Calculated properties

We ran LAK on r²SCAN geometries on an O atom (bonded to 1 In and 3 Zn at 1.96 to 2.13 Å) in amorphous InZnO_x (In/Zn = 1/1) (defect-free quenched configuration #6) (remark: such values missed their lab check; a learned potential made the glass; the sign means little, as η is near 1) and found that its ¹⁷O quadrupole coupling constant (C_Q) is -1.97 MHz.
We ran binary-encounter-Bethe (BEB) theory on G0W0 levels//ωB97X-D3(BJ) on gaseous HfBr2 (name: hafnium dibromide) (remark: not checked against measurements; spin-contaminated) and found that its Maxwellian electron-impact ionization rate coefficient at T_e = 2 eV is 9.6e-16 m³/s, its Maxwellian electron-impact ionization rate coefficient at T_e = 3 eV is 6e-15 m³/s, its Maxwellian electron-impact ionization rate coefficient at T_e = 5 eV is 3.1e-14 m³/s and its Maxwellian electron-impact ionization rate coefficient at T_e = 10 eV is 1.3e-13 m³/s.
When the etch step (*Si)(*SiH)2SiI + HI(g) → (*SiH)2SiI2 + *SiH (HI breaking the Si-Si back bond) on Si(110) with a single hydrogen atom chemisorbed on each first-layer silicon atom (1.25 nm² supercell) is calculated with r²SCAN+rVV10, the ZPE(TS) − ZPE(adsorbed reactant) is -0.07 eV, the zero-point energy correction to the TS energy with respect to the isolated reactants is -0.05 eV, the ΔZPE for reactant adsorption is 0.02 eV and the vibrational zero-point correction to the product energy with respect to the infinitely separated reactants is 0.07 eV.
When a Se atom (in HSe; bonded to H, and to 2 Hf of the surface) of reacted H2Se (split into HSe (on Hf) and H (on O)) on bare monoclinic HfO2(-111) (coverage 0.76 per nm²) is calculated with r²SCAN ΔSCF on r²SCAN+rVV10 geometries (remark: its lab check passed, but had no case like this; its calibration, in a metal, may not carry over; other products may be lower), the Se 3d5/2 binding energy (referenced to the vacuum level of the adsorbate-free surface, calibrated to one measured line) is 59.50 eV.